Task: estimate the DFT-PBE result for MgNiO2 in R-3m (remark: doubtful: it includes the strain energy of another functional's geometry).
Answer: E_form -1.7 eV/atom

Task: estimate the MACE-MPA-0 (machine-learned potential) result for TaV₂CN₂ in P3m1.
Answer: E_form -0.7 eV/atom

Task: estimate the DFT-PBE result for ScTl₂GaSe₄ in P2/m (remark: doubtful: it includes the strain energy of another functional's geometry).
Answer: E_form -0.8 eV/atom

Q: What does DFT-r2SCAN give for CdPd in Pm-3m?
A: The E_form is -0.5 eV/atom.